r2SCAN ΔSCF on HSE06 geometries run on SiO2 on Si(111), O atom (bonded to 2 Si at 1.62 to 1.64 Å with an angle of 140°; 2.6 Å from the defect's centre; 5.1 Å into the amorphous SiO2 from the other interface) at an O vacancy (charge 0; 5.6 Å into the amorphous SiO2 from the interface) in a stack (remark: atoms' shifts narrowly missed their lab check; one small model of the interface) finished: EB − ⟨EB⟩ for O 1s (average taken inside the amorphous SiO2 without the defect) = -0.56 eV
r2SCAN ΔSCF run on W(110)/m-HfO2(010)/W(110) MIM stack, O atom (bonded to 3 Hf at 2.07 to 2.16 Å; 4.0 Å from the defect's centre; 4.4 Å into the monoclinic HfO2(010) from the electrode's outer plane) at C on O's site (1.4 Å outside the electrode's outer plane) in a stack (remark: atoms' shifts narrowly missed their lab check; one small model of the interface; atoms move off their sites) finished: O 1s binding energy shift with respect to the same atom without the defect = -0.12 eV
HSE06 ΔSCF on r2SCAN geometries run on alpha-SnO [P4/nmm], F on O's site next to Na on Sn's site, charge 0, atom: O with 3 Sn at 2.14 to 2.16 Å and 1 Na at 2.27 Å, 2.3 Å from the defect (remark: such values missed their lab check) finished: change in oxygen 1s binding energy from its perfect-crystal value = -0.32 eV
PBEsol ΔSCF on r2SCAN geometries run on rutile GeO2 [P42/mnm], Ni on Ge's site, charge 0, atom: O with 1 Ni at 1.87 Å and 2 Ge at 1.87 to 1.91 Å, 1.9 Å from the defect (remark: such values missed their lab check; less sure, as charge may have moved towards the hole) finished: change in oxygen 1s binding energy from its perfect-crystal value = -0.35 eV